{"formula": "wurtzite gallium nitride", "sg": "P6₃mc, #186", "case": "germanium dopant on a gallium site adjacent to a calcium dopant on a gallium site (Ge(Ga)–Ca(Ga)), charge +1, spin 1/2, about C1 symmetry, nucleus: N with 4 Ga at 1.92 to 1.96 Å, 2.88 Å from the atom with the most spin", "xc": "r²SCAN on HSE06 geometries", "CQ(¹⁴N) [MHz]": 0.33, "integrated spin magnetization in the atom's Voronoi volume [electrons]": 0.068}
{"formula": "wurtzite aluminum nitride", "case": "lithium dopant on an aluminum site adjacent to a gallium dopant on an aluminum site (Li(Al)–Ga(Al)), charge 0, spin 1, about Cs symmetry, nucleus: N with 3 Al at 1.89 to 1.92 Å and 1 Li at 2.21 Å, with the most spin", "xc": "r²SCAN on HSE06 geometries", "CQ(¹⁴N) [MHz]": 5.08, "integrated spin magnetization in the atom's Voronoi volume [electrons]": 0.693}